Calculated properties

When tellurium-site arsenic (As_{Te}) in Cd₃HgSe₂Te₂ (Amm2) (1-in-8 replacement) is calculated with vdW-DF2 (remark: doubtful: it includes the strain energy of another functional's geometry), the energy of substitution is 1.25 eV.